{"compound": "a-InGaZnO4 (cooling rate 3 K/ps)", "system": "Zn atom (bonded to 5 O at 1.91 to 2.41 Å), non-defective cell, melt-quench realization 8", "method": "r2SCAN with semicore states", "remark": "such values missed their lab check; a learned potential made the glass", "C_Q(⁶⁷Zn) [MHz]": 28.4}